Simulation summary

C9H11NO5 [P21] by r2SCAN+rVV10 -> ΔH_f -0.39 eV per atom
Ag2Au5Al [Pbam, No. 55] by DFT (r2SCAN) -> ΔH_f -0.15 eV per atom
Hf2Ni2GaSb [I-42d, No. 122] by DFT (r2SCAN) -> ΔH_f -0.72 eV per atom
NaBa2PuO6 [Fm-3m, No. 225] by DFT (r2SCAN) -> ΔH_f -2.79 eV per atom
CaLaCo2Ge4 [Amm2] by DFT (r2SCAN) -> ΔH_f -0.53 eV per atom
TiAuGa [Cmcm, No. 63] by DFT (r2SCAN) -> ΔH_f -0.42 eV per atom
Ta2V2Mo3 [C2/m] by DFT (r2SCAN) -> ΔH_f -0.09 eV per atom
Ba2SbO2SBr [P2_1/m, No. 11] by r2SCAN+rVV10 -> ΔH_f -2.30 eV per atom
K2Co2PdO6 [C2/m, No. 12] by r2SCAN+U -> ΔH_f -1.28 eV per atom
K3Ce2ErS6 [C2/m, No. 12] by r2SCAN+rVV10 -> ΔH_f -2.16 eV per atom
Rb2SnBr4 [Cmmm, No. 65] by r2SCAN+rVV10 -> ΔH_f -1.47 eV per atom
AuGaS2 [R-3m, No. 166] by DFT (r2SCAN) -> ΔH_f -0.49 eV per atom
RbBBr3 [Pnnm, No. 58] by r2SCAN+rVV10 -> ΔH_f -1.15 eV per atom
MnFeCoAl [F-43m, No. 216] by DFT (r2SCAN) -> ΔH_f -0.17 eV per atom
Ca2RhGa3 [P6_3/mmc, No. 194] by DFT (r2SCAN) -> ΔH_f -0.68 eV per atom
Rb3CrCl7 [P4/mbm] by r2SCAN+U+rVV10 -> ΔH_f -1.72 eV per atom
Tl2Fe(SeO3)2 [C2/m, No. 12] by r2SCAN+U+rVV10 -> ΔH_f -1.03 eV per atom
C7H9N3O [P2_1/c, No. 14] by r2SCAN+rVV10 -> ΔH_f -0.17 eV per atom
Sr5Mg24 [I-43m, No. 217] by DFT (r2SCAN) -> ΔH_f 0.00 eV per atom
LiCe5S8 [I-4, No. 82] by DFT (r2SCAN) -> ΔH_f -2.31 eV per atom
Sr2MgWO6 [C2/m, No. 12] by DFT (r2SCAN) -> ΔH_f -3.02 eV per atom
Sc6RuPt5 [Cmmm, No. 65] by DFT (r2SCAN) -> ΔH_f -1.21 eV per atom
ScPd4Pt [Cmmm, No. 65] by DFT (r2SCAN) -> ΔH_f -0.66 eV per atom
C14H17N3O3 [P-1, No. 2] by r2SCAN+rVV10 -> ΔH_f -0.12 eV per atom
Y6Ag2In [Immm] by DFT (r2SCAN) -> ΔH_f -0.28 eV per atom
TiP2S8Cl2 [P2_1/c, No. 14] by r2SCAN+rVV10 -> ΔH_f -0.68 eV per atom
VMo2Cr [P4/mmm] by DFT (r2SCAN) -> ΔH_f 0.01 eV per atom
Cu3Au2Ga2 [C2/m, No. 12] by DFT (r2SCAN) -> ΔH_f -0.09 eV per atom
Ag6AuGa [P4/mmm, No. 123] by DFT (r2SCAN) -> ΔH_f -0.02 eV per atom
MnVCl6 [P1, No. 1] by r2SCAN+U+rVV10 -> ΔH_f -1.38 eV per atom
C17H14N2O4 [P-1, No. 2] by r2SCAN+rVV10 -> ΔH_f -0.19 eV per atom
HgCd5Br12 [C2/m, No. 12] by r2SCAN+rVV10 -> ΔH_f -0.96 eV per atom